Calculated properties

At the r²SCAN level, LaEuIr2B2N2 [P4mm] shows a distance between the nearest boron and nitrogen atoms of 1.46 Å, a distance between the nearest iridium and boron atoms of 2.23 Å, a distance between the nearest europium and nitrogen atoms of 2.47 Å and a distance between the nearest lanthanum and nitrogen atoms of 2.48 Å.